transition-state theory on rev-vdW-DF2//r2SCAN+rVV10 run on bare Cu(111), reaction Ru(tmm)(CO)3 → Ru(CO)3* + tmm* (Ru(tmm)(CO)3 = tricarbonyl(trimethylenemethane)ruthenium) at a full inhibitor layer of 2,2,6,6-tetramethyl-3,5-heptanedione (enol) (bound by Hthd → C11H19O2* + ½ H2; 1.3 per nm²), 1.48 nm² cell, gas at 10 Pa (remark: not checked against measurements; a higher saddle may lie on the way; from a constrained structure, not a true saddle; the inhibitors move aside, over an unknown barrier; the product can fall back, so it assumes a further step that takes 1 s; the top may be a constrained point on the way into the layer; with estimated vibrations) finished: base-10 logarithm of the per-site net rate in s⁻¹ at 150 °C, assuming no competing reactions = -6.0, base-10 logarithm of the per-site net rate in s⁻¹ at 250 °C, assuming no competing reactions = -7.0
transition-state theory on optB88-vdW//r2SCAN+rVV10 run on bare (110) face of tungsten, reaction Ru(tmm)(CO)3 → C7H5O3Ru* + H* (by C-H scission; Ru(tmm)(CO)3 = tricarbonyl(trimethylenemethane)ruthenium) at a full inhibitor layer of aniline (bound by aniline → C6H6N* + ½ H2; 2.7 per nm²), 1.48 nm² periodic slab, gas held at 10 Pa (remark: not checked against measurements; an unconfirmed saddle; assumes that the H is carried off; with estimated vibrations) finished: base-10 logarithm of the per-site net rate in s⁻¹ at 150 °C, assuming no competing reactions = -13.6, base-10 logarithm of the per-site net rate in s⁻¹ at 250 °C, assuming no competing reactions = -11.7, base-10 logarithm of the per-site net rate in s⁻¹ at 350 °C, assuming no competing reactions = -10.3